Computed values

At the r2SCAN level, B1 ThC shows a mean atoms-in-molecules (AIM) charge on Th of 2.03 e and a mean atoms-in-molecules (AIM) charge on C of -2.03 e. According to r²SCAN+U, O8 Rb1 V2 W1 [C2/m] has a mean atoms-in-molecules (AIM) charge on Rb of 0.91 e, a mean atoms-in-molecules (AIM) charge on V of 2.27 e, a mean atoms-in-molecules (AIM) charge on W of 3.09 e and a mean atoms-in-molecules (AIM) charge on O of -1.07 e.